compound, symmetry, system, theory, result, observed
La2O3, P-3m1, at 8 GPa, QSGW, theoretical lowest direct bandgap 6.435 eV, "La2O3 (C-form, Ia-3): optical gap 5.6 eV (film, onset of strong absorption, UV absorption edge)"
Nb3CrC4, Pm-3m, -1% biaxial strain in the (001) plane, r²SCAN, wavenumber of the lowest-lying optical phonon at the Brillouin zone centre (negative if imaginary) 190.8 cm-1, -